Formula & Theory & Remark & Activation energy from the adsorbed reactant [eV] \\
\hline
surface reaction COOH_ads → CO$_2$_ads + H_ads on single-crystal Ru(0001) & optB88-vdW//rev-vdW-DF2 & the same calculation in rev-vdW-DF2 missed its lab check & 1.03 \\